Relaxed structures from a DFT study of the reaction B-N-H* + SiH2Cl2 → B-N-SiH2Cl* + HCl (next cycle's ligand exchange; following N-H* + BCl3 → N-BCl2* + HCl and then N-BCl2* + NH3 → N-BCl(NH2)* + HCl and then N-BCl(NH2)* + NH3 → N-B(NH2)2* + HCl; the grafted B is bonded to one NH of the surface) on β-Si3N4(0001) with 6.0 NH2 and 6.0 NH per nm²

They can include metastable forms, forms that only their symmetry keeps from distorting, and reference structures, such as a clean host or a free molecule. Many lattices were held, and may come from another functional. Learned potentials proposed many of the starting structures, and made any amorphous part.

A slab (1 B, 2 Cl, 50 H, 71 N and 46 Si atoms), relaxed in r2SCAN+rVV10 with the first 60 atoms held:
170
Lattice="13.1581 0 0 -6.5791 11.3953 0 0 0 27.5" pbc="T T F"
H 10.907 0.976 6
H 6.859 1.361 6
H 1.971 1.461 6
H 4.328 4.775 6
H 0.28 5.159 6
H 8.55 5.26 6
H -2.251 8.573 6
H 6.859 8.958 6
H 1.971 9.058 6
H 4.546 1.866 6.36
H -0.657 2.727 6.36
H 9.268 3.005 6.359
H -2.033 5.664 6.36
H 5.922 6.525 6.36
H 2.69 6.803 6.359
H 4.546 9.463 6.36
H -0.657 10.323 6.36
H -3.89 10.602 6.359
N 8.772 0 7.197
Si 10.487 0.212 7.197
Si 7.731 1.378 7.197
Si 1.52 2.207 7.197
N -0.203 2.392 7.197
N 4.609 2.426 7.197
N 8.752 2.779 7.197
N 2.193 3.798 7.197
Si 3.908 4.011 7.197
Si 1.152 5.177 7.197
Si 8.099 6.006 7.197
N -1.97 6.225 7.197
N 6.376 6.19 7.197
N 2.173 6.577 7.197
N -4.386 7.597 7.197
Si -2.672 7.809 7.197
Si 7.731 8.975 7.197
Si 1.52 9.804 7.197
N -0.203 9.989 7.197
N 4.609 10.023 7.197
N -4.406 10.375 7.197
N 4.386 0 8.649
N 10.985 1.02 8.649
N 1.97 1.372 8.649
N 6.782 1.406 8.649
Si 5.059 1.591 8.649
Si -1.152 2.42 8.649
Si 9.251 3.586 8.649
N -2.193 3.798 8.649
N 4.406 4.818 8.649
N 0.203 5.205 8.649
N 8.549 5.171 8.649
Si -1.52 5.39 8.649
Si 5.427 6.218 8.649
Si 2.672 7.384 8.649
N 4.386 7.597 8.649
N -2.173 8.617 8.649
N 1.97 8.969 8.649
N 6.782 9.003 8.649
Si 5.059 9.188 8.649
Si -1.152 10.017 8.649
Si -3.908 11.183 8.649
Si 10.494 0.202 10.104
Si 7.738 1.392 10.102
Si 1.505 2.208 10.102
N -0.221 2.391 10.094
N 4.616 2.412 10.091
N 8.762 2.791 10.095
N 2.19 3.8 10.127
Si 3.912 3.997 10.099
Si 1.157 5.19 10.103
Si 8.086 6.007 10.101
N -1.963 6.212 10.093
N 6.362 6.19 10.091
N 2.181 6.592 10.096
N -4.386 7.598 10.132
Si -2.666 7.797 10.102
Si 7.738 8.988 10.103
Si 1.505 9.803 10.102
N -0.219 9.988 10.094
N 4.615 10.009 10.096
N -4.401 10.391 10.095
N 2.193 11.393 10.142
N 4.411 4.799 11.547
N 4.381 0.001 11.642
N 10.992 1.002 11.563
N 1.947 1.379 11.557
N 6.795 1.423 11.554
Si 5.072 1.586 11.552
Si -1.161 2.413 11.557
Si 9.248 3.603 11.556
N -2.192 3.801 11.645
N 0.216 5.235 11.558
N 8.532 5.174 11.555
Si -1.506 5.39 11.556
Si 5.419 6.2 11.552
Si 2.673 7.395 11.556
N 4.389 7.592 11.643
N -2.167 8.599 11.556
N 1.946 8.968 11.565
N 6.795 9.018 11.556
Si 5.077 9.177 11.552
Si -1.171 10.008 11.55
Si -3.919 11.202 11.558
N -0.156 2.442 12.938
N 4.55 2.448 12.925
N 8.759 2.722 12.936
N 6.426 6.22 12.929
N -2.028 6.251 12.934
N -0.165 10.034 12.932
N 4.54 10.039 12.926
N -4.413 10.328 12.939
Si 10.483 0.226 13.026
Si 7.712 1.376 13.024
Si 1.54 2.22 13.02
Si 3.899 4.022 13.013
Si 1.142 5.168 13.024
Si 8.117 6.009 13.018
N 2.196 6.528 12.956
Si -2.685 7.826 13.021
Si 7.72 8.963 13.025
Si 1.523 9.824 13.006
N 8.768 0.006 13.202
N 2.194 3.81 13.164
N -4.388 7.6 13.182
H 4.127 1.819 13.61
H 9.497 2.695 13.64
H -0.474 3.149 13.605
H -2.452 5.617 13.614
H 3.004 6.383 13.572
H 6.076 6.887 13.617
H -3.666 10.299 13.634
H -0.507 10.723 13.604
H 4.27 9.407 13.674
H 1.851 7.925 14.31
N 10.971 1.093 14.437
N 6.691 1.323 14.404
N 2.104 1.399 14.428
H 11.937 1.403 14.41
N 4.35 4.925 14.397
N 0.136 5.1 14.419
N 8.672 5.176 14.426
N -2.233 8.726 14.424
N 6.718 8.885 14.428
H 5.999 2.05 14.518
H -0.565 5.824 14.514
H -1.253 8.947 14.545
N 1.933 8.935 14.461
H 1.774 0.458 14.594
H 8.348 4.229 14.569
H 5.327 5.124 14.557
H 6.103 9.656 14.643
H 10.804 0.594 15.304
H 7.033 0.968 15.284
H 2.076 1.956 15.273
H 3.836 4.756 15.254
H 0.649 4.966 15.284
H 8.613 5.716 15.28
H -2.659 8.415 15.287
H 7.181 8.571 15.271
H 8.776 0.072 15.411
B 2.063 9.436 15.761
H 4.412 7.075 15.963
N 2.073 10.787 16.15
H 1.409 7.686 16.804
N 2.12 8.412 16.925
H 2.468 11.07 17.033
Cl 2.439 5.547 17.117
Si 3.726 7.478 17.195
Cl 4.826 9.401 17.343
H 1.911 8.892 17.8
H 4.024 7.149 18.592

A slab (1 B, 2 Cl, 50 H, 71 N and 46 Si atoms), relaxed in r2SCAN+rVV10 with the first 60 atoms held:
170
Lattice="13.1581 0 0 -6.5791 11.3953 0 0 0 27.5" pbc="T T F"
H 10.907 0.976 6
H 6.859 1.361 6
H 1.971 1.461 6
H 4.328 4.775 6
H 0.28 5.159 6
H 8.55 5.26 6
H -2.251 8.573 6
H 6.859 8.958 6
H 1.971 9.058 6
H 4.546 1.866 6.36
H -0.657 2.727 6.36
H 9.268 3.005 6.359
H -2.033 5.664 6.36
H 5.922 6.525 6.36
H 2.69 6.803 6.359
H 4.546 9.463 6.36
H -0.657 10.323 6.36
H -3.89 10.602 6.359
N 8.772 0 7.197
Si 10.487 0.212 7.197
Si 7.731 1.378 7.197
Si 1.52 2.207 7.197
N -0.203 2.392 7.197
N 4.609 2.426 7.197
N 8.752 2.779 7.197
N 2.193 3.798 7.197
Si 3.908 4.011 7.197
Si 1.152 5.177 7.197
Si 8.099 6.006 7.197
N -1.97 6.225 7.197
N 6.376 6.19 7.197
N 2.173 6.577 7.197
N -4.386 7.597 7.197
Si -2.672 7.809 7.197
Si 7.731 8.975 7.197
Si 1.52 9.804 7.197
N -0.203 9.989 7.197
N 4.609 10.023 7.197
N -4.406 10.375 7.197
N 4.386 0 8.649
N 10.985 1.02 8.649
N 1.97 1.372 8.649
N 6.782 1.406 8.649
Si 5.059 1.591 8.649
Si -1.152 2.42 8.649
Si 9.251 3.586 8.649
N -2.193 3.798 8.649
N 4.406 4.818 8.649
N 0.203 5.205 8.649
N 8.549 5.171 8.649
Si -1.52 5.39 8.649
Si 5.427 6.218 8.649
Si 2.672 7.384 8.649
N 4.386 7.597 8.649
N -2.173 8.617 8.649
N 1.97 8.969 8.649
N 6.782 9.003 8.649
Si 5.059 9.188 8.649
Si -1.152 10.017 8.649
Si -3.908 11.183 8.649
Si 10.494 0.202 10.102
Si 7.738 1.39 10.103
Si 1.505 2.209 10.101
N -0.22 2.39 10.094
N 4.62 2.412 10.097
N 8.759 2.792 10.094
N 2.192 3.799 10.126
Si 3.913 3.997 10.101
Si 1.158 5.189 10.1
Si 8.085 6.007 10.101
N -1.964 6.213 10.092
N 6.36 6.191 10.094
N 2.181 6.591 10.095
N 8.769 7.598 10.129
Si -2.669 7.797 10.101
Si 7.738 8.988 10.101
Si 1.508 9.804 10.101
N -0.218 9.987 10.097
N 4.615 10.009 10.095
N -4.4 10.39 10.095
N 2.194 11.393 10.133
N 0.214 5.228 11.549
Si -1.175 10.005 11.547
N 10.99 1.002 11.557
N 1.954 1.38 11.553
N 6.799 1.412 11.558
Si 5.081 1.59 11.561
Si -1.161 2.41 11.558
Si 9.246 3.605 11.555
N -2.193 3.799 11.646
N 4.411 4.801 11.552
N 8.534 5.179 11.554
Si -1.506 5.387 11.553
Si 5.419 6.201 11.555
Si 2.669 7.393 11.558
N -2.18 8.603 11.554
N 1.954 8.971 11.562
N 6.792 9.017 11.554
Si 5.073 9.18 11.552
Si -3.915 11.203 11.556
N 4.383 0.003 11.651
N 4.386 7.593 11.651
N -0.152 2.424 12.935
N 4.575 2.459 12.943
N 8.745 2.735 12.934
N 6.426 6.214 12.934
N -2.024 6.255 12.931
N -0.161 9.996 12.924
N 4.551 10.049 12.928
N -4.412 10.328 12.938
Si 10.478 0.234 13.024
Si 7.725 1.374 13.032
Si 1.543 2.215 13.017
Si 3.902 4.027 13.02
Si 1.137 5.154 13.016
Si 8.119 6.008 13.022
N 2.181 6.525 12.957
Si -2.686 7.826 13.021
Si 7.72 8.964 13.017
Si 1.529 9.821 13.006
N 8.767 -0.001 13.175
N 2.199 3.804 13.158
N 8.767 7.603 13.182
H 4.16 1.834 13.636
H 9.478 2.713 13.643
H -0.473 3.125 13.609
H -2.449 5.621 13.611
H 2.988 6.379 13.573
H 6.07 6.869 13.63
H -3.666 10.309 13.632
H 4.252 9.415 13.662
H -0.64 10.394 13.723
H 1.883 7.937 14.319
N 10.935 1.122 14.423
N 2.115 1.397 14.427
N 0.114 5.044 14.391
N 4.319 4.951 14.414
N 8.685 5.184 14.427
N -2.236 8.71 14.44
N 6.717 8.913 14.432
H 11.907 1.393 14.491
N 6.881 1.476 14.531
H -0.589 5.763 14.491
N 1.95 8.948 14.463
H 1.781 0.457 14.591
H 6.187 2.214 14.57
H 8.371 4.239 14.599
H 5.294 5.129 14.607
H 6.13 9.721 14.591
H -1.26 8.729 14.707
H 6.484 0.646 14.954
H 10.585 0.753 15.299
H 2.076 1.955 15.271
H 3.789 4.759 15.256
H 0.616 4.904 15.263
H 8.686 5.734 15.276
H -2.79 8.486 15.257
H 7.231 8.677 15.273
H 8.547 0.137 15.527
B 2.091 9.449 15.765
N 2.191 10.788 16.177
H -0.088 6.924 16.285
H 2.947 7.692 16.651
N 2.246 8.397 16.898
H 1.982 11.044 17.129
Cl 2.075 5.522 17.181
Si 0.732 7.41 17.397
Cl -0.441 9.271 17.586
H 2.582 8.858 17.744
H 0.637 7.115 18.829

A slab (1 B, 2 Cl, 50 H, 71 N and 46 Si atoms), relaxed in r2SCAN+rVV10 with the first 60 atoms held:
170
Lattice="13.1581 0 0 -6.5791 11.3953 0 0 0 27.5" pbc="T T F"
H 10.907 0.976 6
H 6.859 1.361 6
H 1.971 1.461 6
H 4.328 4.775 6
H 0.28 5.159 6
H 8.55 5.26 6
H -2.251 8.573 6
H 6.859 8.958 6
H 1.971 9.058 6
H 4.546 1.866 6.36
H -0.657 2.727 6.36
H 9.268 3.005 6.359
H -2.033 5.664 6.36
H 5.922 6.525 6.36
H 2.69 6.803 6.359
H 4.546 9.463 6.36
H -0.657 10.323 6.36
H -3.89 10.602 6.359
N 8.772 0 7.197
Si 10.487 0.212 7.197
Si 7.731 1.378 7.197
Si 1.52 2.207 7.197
N -0.203 2.392 7.197
N 4.609 2.426 7.197
N 8.752 2.779 7.197
N 2.193 3.798 7.197
Si 3.908 4.011 7.197
Si 1.152 5.177 7.197
Si 8.099 6.006 7.197
N -1.97 6.225 7.197
N 6.376 6.19 7.197
N 2.173 6.577 7.197
N -4.386 7.597 7.197
Si -2.672 7.809 7.197
Si 7.731 8.975 7.197
Si 1.52 9.804 7.197
N -0.203 9.989 7.197
N 4.609 10.023 7.197
N -4.406 10.375 7.197
N 4.386 0 8.649
N 10.985 1.02 8.649
N 1.97 1.372 8.649
N 6.782 1.406 8.649
Si 5.059 1.591 8.649
Si -1.152 2.42 8.649
Si 9.251 3.586 8.649
N -2.193 3.798 8.649
N 4.406 4.818 8.649
N 0.203 5.205 8.649
N 8.549 5.171 8.649
Si -1.52 5.39 8.649
Si 5.427 6.218 8.649
Si 2.672 7.384 8.649
N 4.386 7.597 8.649
N -2.173 8.617 8.649
N 1.97 8.969 8.649
N 6.782 9.003 8.649
Si 5.059 9.188 8.649
Si -1.152 10.017 8.649
Si -3.908 11.183 8.649
Si 10.494 0.2 10.103
Si 7.739 1.391 10.103
Si 1.505 2.208 10.101
N -0.22 2.392 10.094
N 4.618 2.413 10.093
N 8.762 2.791 10.095
N 2.192 3.8 10.131
Si 3.914 3.998 10.101
Si 1.158 5.19 10.103
Si 8.086 6.006 10.103
N -1.961 6.212 10.095
N 6.361 6.188 10.094
N 2.181 6.592 10.094
N -4.386 7.597 10.129
Si -2.665 7.797 10.102
Si 7.739 8.987 10.102
Si 1.504 9.803 10.102
N -0.219 9.988 10.093
N 4.616 10.01 10.095
N -4.4 10.389 10.092
N 2.193 11.393 10.142
Si -1.171 10.007 11.549
N 4.381 0.001 11.636
N 10.99 1.002 11.561
N 1.947 1.376 11.554
N 6.798 1.422 11.558
Si 5.076 1.583 11.552
Si -1.164 2.412 11.554
Si 9.247 3.604 11.557
N -2.192 3.801 11.647
N 4.412 4.798 11.555
N 0.217 5.23 11.561
N 8.53 5.175 11.557
Si -1.506 5.391 11.56
Si 5.42 6.202 11.556
Si 2.675 7.399 11.551
N 4.39 7.594 11.643
N -2.168 8.598 11.556
N 1.943 8.968 11.563
N 6.797 9.019 11.554
Si 5.08 9.18 11.552
Si -3.916 11.199 11.553
N -0.154 2.44 12.932
N 4.556 2.442 12.93
N 8.761 2.72 12.936
N 6.42 6.216 12.938
N -2.02 6.253 12.943
N 2.207 6.508 12.94
N -0.166 10.042 12.926
N 4.541 10.043 12.923
N -4.408 10.326 12.933
Si 10.48 0.227 13.024
Si 7.717 1.372 13.029
Si 1.54 2.209 13.018
Si 3.905 4.015 13.017
Si 1.152 5.157 13.019
Si 8.115 6.006 13.025
Si -2.687 7.827 13.022
Si 7.722 8.964 13.024
Si 1.521 9.823 13.012
N 8.77 0.004 13.215
N 2.198 3.797 13.178
N 8.767 7.598 13.176
H 4.139 1.809 13.613
H 9.502 2.696 13.637
H -0.483 3.138 13.601
H -2.454 5.623 13.621
H 3.006 6.384 13.569
H 6.068 6.874 13.634
H -3.655 10.286 13.622
H -0.515 10.714 13.61
H 4.246 9.406 13.657
H 1.815 7.898 14.21
N 10.976 1.108 14.426
N 6.702 1.316 14.419
N 2.095 1.377 14.423
H 11.951 1.388 14.416
N 4.344 4.905 14.424
N 0.162 5.109 14.429
N 8.676 5.176 14.431
N -2.247 8.733 14.423
N 1.924 8.894 14.418
N 6.722 8.919 14.419
H 6.03 2.06 14.547
H 1.787 0.425 14.565
H 8.345 4.227 14.551
H 5.321 5.114 14.584
H -0.547 5.814 14.568
H -1.268 8.937 14.573
H 6.119 9.702 14.624
H 10.758 0.649 15.302
H 7.11 1.023 15.295
H 2.062 1.914 15.279
H 3.898 4.599 15.28
H 0.609 4.817 15.288
H 8.526 5.705 15.283
H -2.709 8.447 15.276
H 7.086 8.486 15.257
H 4.284 7.554 15.47
H 2.304 11.323 15.579
B 2.13 9.24 15.766
N 2.326 10.557 16.234
H 1.691 7.308 16.459
N 2.231 8.118 16.753
Si 4.271 7.39 16.93
Cl 6.329 6.696 17.067
H 2.476 10.809 17.195
Cl 3.409 5.665 17.747
H 1.936 8.346 17.697
H 4.434 8.515 17.87

A slab (1 B, 48 H, 71 N and 45 Si atoms), relaxed in r2SCAN+rVV10 with the first 60 atoms held:
165
Lattice="13.1581 0 0 -6.5791 11.3953 0 0 0 27.5" pbc="T T F"
H 10.907 0.976 6
H 6.859 1.361 6
H 1.971 1.461 6
H 4.328 4.775 6
H 0.28 5.159 6
H 8.55 5.26 6
H -2.251 8.573 6
H 6.859 8.958 6
H 1.971 9.058 6
H 4.546 1.866 6.36
H -0.657 2.727 6.36
H 9.268 3.005 6.359
H -2.033 5.664 6.36
H 5.922 6.525 6.36
H 2.69 6.803 6.359
H 4.546 9.463 6.36
H -0.657 10.323 6.36
H -3.89 10.602 6.359
N 8.772 0 7.197
Si 10.487 0.212 7.197
Si 7.731 1.378 7.197
Si 1.52 2.207 7.197
N -0.203 2.392 7.197
N 4.609 2.426 7.197
N 8.752 2.779 7.197
N 2.193 3.798 7.197
Si 3.908 4.011 7.197
Si 1.152 5.177 7.197
Si 8.099 6.006 7.197
N -1.97 6.225 7.197
N 6.376 6.19 7.197
N 2.173 6.577 7.197
N -4.386 7.597 7.197
Si -2.672 7.809 7.197
Si 7.731 8.975 7.197
Si 1.52 9.804 7.197
N -0.203 9.989 7.197
N 4.609 10.023 7.197
N -4.406 10.375 7.197
N 4.386 0 8.649
N 10.985 1.02 8.649
N 1.97 1.372 8.649
N 6.782 1.406 8.649
Si 5.059 1.591 8.649
Si -1.152 2.42 8.649
Si 9.251 3.586 8.649
N -2.193 3.798 8.649
N 4.406 4.818 8.649
N 0.203 5.205 8.649
N 8.549 5.171 8.649
Si -1.52 5.39 8.649
Si 5.427 6.218 8.649
Si 2.672 7.384 8.649
N 4.386 7.597 8.649
N -2.173 8.617 8.649
N 1.97 8.969 8.649
N 6.782 9.003 8.649
Si 5.059 9.188 8.649
Si -1.152 10.017 8.649
Si -3.908 11.183 8.649
Si 10.493 0.2 10.103
Si 7.739 1.39 10.102
Si 1.505 2.207 10.102
N -0.22 2.392 10.094
N 4.617 2.413 10.093
N 8.761 2.791 10.094
N 2.192 3.799 10.133
Si 3.914 3.997 10.101
Si 1.159 5.189 10.101
Si 8.086 6.006 10.102
N -1.963 6.212 10.094
N 6.361 6.189 10.093
N 2.181 6.591 10.093
N -4.387 7.597 10.132
Si -2.665 7.798 10.102
Si 7.738 8.988 10.102
Si 1.505 9.802 10.106
N -0.219 9.988 10.093
N 4.617 10.01 10.095
N -4.4 10.39 10.094
N 2.193 11.393 10.137
N 4.384 0.001 11.641
N 10.994 1 11.559
N 1.947 1.374 11.556
N 6.796 1.424 11.555
Si 5.077 1.586 11.554
Si -1.164 2.41 11.554
Si 9.244 3.601 11.558
N -2.195 3.799 11.646
N 4.414 4.799 11.555
N 0.215 5.223 11.556
N 8.53 5.174 11.556
Si -1.506 5.386 11.555
Si 5.419 6.204 11.554
Si 2.67 7.4 11.552
N 4.388 7.594 11.644
N -2.168 8.6 11.555
N 1.945 8.969 11.565
N 6.794 9.02 11.557
Si 5.074 9.181 11.554
Si -1.165 10.007 11.552
Si -3.913 11.198 11.555
N -0.156 2.437 12.934
N 4.555 2.449 12.932
N 8.752 2.722 12.938
N 6.423 6.221 12.938
N -2.018 6.251 12.936
N 2.2 6.504 12.932
N -0.162 10.03 12.93
N 4.544 10.038 12.934
N -4.401 10.321 12.938
Si 10.477 0.225 13.021
Si 7.716 1.365 13.026
Si 1.536 2.208 13.017
Si 3.897 4.02 13.013
Si 1.146 5.157 13.015
Si 8.118 6.008 13.019
Si -2.679 7.825 13.02
Si 7.725 8.961 13.019
Si 1.528 9.808 13.032
N 8.769 0.002 13.193
N 2.193 3.796 13.182
N -4.385 7.598 13.182
H 4.139 1.814 13.615
H 9.498 2.685 13.634
H -0.486 3.134 13.604
H -2.436 5.618 13.62
H 2.984 6.406 13.582
H 6.088 6.909 13.614
H 4.15 9.403 13.626
H -3.64 10.272 13.617
H -0.518 10.695 13.616
H 1.852 7.926 14.282
N 10.96 1.111 14.425
N 6.709 1.309 14.416
N 2.092 1.373 14.424
H 11.938 1.378 14.436
N 4.338 4.925 14.422
N 0.146 5.103 14.422
N 8.679 5.174 14.424
N -2.232 8.724 14.427
N 1.983 8.924 14.436
N 6.718 8.892 14.422
H 1.785 0.417 14.547
H 5.319 5.143 14.54
H 6.028 2.035 14.573
H 8.364 4.224 14.563
H -0.52 5.852 14.555
H -1.247 8.912 14.569
H 6.051 9.641 14.557
H 10.711 0.652 15.294
H 7.036 0.869 15.264
H 2.011 1.901 15.283
H 3.935 4.565 15.278
H 0.63 4.878 15.281
H 8.628 5.712 15.279
H -2.666 8.4 15.282
H 7.204 8.673 15.281
H 8.811 0.008 15.489
B 2.089 9.311 15.816
N 2.182 10.686 16.194
H 2.156 7.328 16.596
N 2.084 8.303 16.828
H 2.278 11.002 17.142
H 2.292 8.497 17.792

A slab (1 B, 1 Cl, 49 H, 71 N and 46 Si atoms), relaxed in r2SCAN+rVV10 with the first 60 atoms held:
168
Lattice="13.1581 0 0 -6.5791 11.3953 0 0 0 27.5" pbc="T T F"
H 10.907 0.976 6
H 6.859 1.361 6
H 1.971 1.461 6
H 4.328 4.775 6
H 0.28 5.159 6
H 8.55 5.26 6
H -2.251 8.573 6
H 6.859 8.958 6
H 1.971 9.058 6
H 4.546 1.866 6.36
H -0.657 2.727 6.36
H 9.268 3.005 6.359
H -2.033 5.664 6.36
H 5.922 6.525 6.36
H 2.69 6.803 6.359
H 4.546 9.463 6.36
H -0.657 10.323 6.36
H -3.89 10.602 6.359
N 8.772 0 7.197
Si 10.487 0.212 7.197
Si 7.731 1.378 7.197
Si 1.52 2.207 7.197
N -0.203 2.392 7.197
N 4.609 2.426 7.197
N 8.752 2.779 7.197
N 2.193 3.798 7.197
Si 3.908 4.011 7.197
Si 1.152 5.177 7.197
Si 8.099 6.006 7.197
N -1.97 6.225 7.197
N 6.376 6.19 7.197
N 2.173 6.577 7.197
N -4.386 7.597 7.197
Si -2.672 7.809 7.197
Si 7.731 8.975 7.197
Si 1.52 9.804 7.197
N -0.203 9.989 7.197
N 4.609 10.023 7.197
N -4.406 10.375 7.197
N 4.386 0 8.649
N 10.985 1.02 8.649
N 1.97 1.372 8.649
N 6.782 1.406 8.649
Si 5.059 1.591 8.649
Si -1.152 2.42 8.649
Si 9.251 3.586 8.649
N -2.193 3.798 8.649
N 4.406 4.818 8.649
N 0.203 5.205 8.649
N 8.549 5.171 8.649
Si -1.52 5.39 8.649
Si 5.427 6.218 8.649
Si 2.672 7.384 8.649
N 4.386 7.597 8.649
N -2.173 8.617 8.649
N 1.97 8.969 8.649
N 6.782 9.003 8.649
Si 5.059 9.188 8.649
Si -1.152 10.017 8.649
Si -3.908 11.183 8.649
Si 10.492 0.201 10.103
Si 7.737 1.39 10.104
Si 1.505 2.207 10.102
N -0.219 2.392 10.094
N 4.618 2.413 10.096
N 8.76 2.791 10.094
N 2.193 3.798 10.134
Si 3.914 3.997 10.101
Si 1.159 5.189 10.1
Si 8.087 6.005 10.103
N -1.962 6.212 10.093
N 6.361 6.189 10.094
N 2.182 6.59 10.091
N -4.385 7.596 10.131
Si -2.664 7.798 10.102
Si 7.74 8.986 10.101
Si 1.503 9.802 10.106
N -0.22 9.99 10.095
N 4.616 10.01 10.093
N -4.399 10.389 10.093
N 2.192 11.393 10.137
Si 2.671 7.402 11.546
N 4.383 0.001 11.645
N 10.99 1.002 11.557
N 1.948 1.373 11.556
N 6.796 1.424 11.561
Si 5.076 1.585 11.557
Si -1.165 2.409 11.554
Si 9.247 3.599 11.557
N -2.193 3.799 11.643
N 4.415 4.799 11.557
N 0.214 5.22 11.553
N 8.528 5.171 11.557
Si -1.507 5.386 11.555
Si 5.421 6.206 11.555
N 4.389 7.596 11.647
N -2.168 8.601 11.556
N 1.942 8.968 11.565
N 6.797 9.015 11.553
Si 5.079 9.184 11.55
Si -1.164 10.007 11.557
Si -3.914 11.196 11.556
N -0.158 2.432 12.934
N 4.555 2.446 12.943
N 8.767 2.717 12.938
N 6.421 6.219 12.941
N -2.019 6.251 12.935
N 2.205 6.487 12.918
N -0.16 10.03 12.935
N 4.562 10.051 12.926
N -4.406 10.321 12.938
Si 10.482 0.23 13.025
Si 7.728 1.362 13.024
Si 1.532 2.202 13.019
Si 3.894 4.019 13.012
Si 1.142 5.147 13.012
Si 8.118 6.006 13.02
Si -2.682 7.825 13.02
Si 7.722 8.96 13.02
Si 1.53 9.814 13.035
N 8.776 -0.001 13.196
N 2.193 3.79 13.181
N -4.387 7.597 13.178
H 3.001 6.368 13.548
H 4.109 1.811 13.609
H 9.524 2.667 13.622
H -0.496 3.112 13.617
H -2.435 5.619 13.62
H 6.096 6.922 13.608
H 4.229 9.409 13.64
H -3.646 10.272 13.619
H -0.512 10.684 13.634
H 1.841 7.888 14.164
N 10.942 1.119 14.431
N 6.713 1.318 14.423
N 2.094 1.37 14.424
N 4.336 4.936 14.428
N 0.146 5.103 14.419
N 8.68 5.174 14.424
N -2.24 8.726 14.424
N 1.975 8.872 14.403
N 6.715 8.879 14.419
H 1.791 0.412 14.548
H 11.925 1.353 14.495
H 6.011 2.045 14.48
H 5.327 5.135 14.512
H -0.521 5.853 14.538
H 8.384 4.217 14.556
H -1.258 8.915 14.577
H 6.074 9.639 14.6
H 10.631 0.649 15.275
H 7.203 1.226 15.303
H 2.007 1.896 15.284
H 3.985 4.512 15.28
H 0.648 4.92 15.279
H 8.627 5.705 15.284
H -2.694 8.426 15.278
H 7.177 8.597 15.274
H 3.54 7.141 15.594
B 2.665 9.056 15.637
H 2.101 11.06 15.992
N 3.365 7.918 16.225
N 2.711 10.318 16.292
H 3.173 10.492 17.168
Si 4.13 7.802 17.732
Cl 5.903 8.889 17.855
H 4.492 6.394 17.998
H 3.293 8.379 18.803
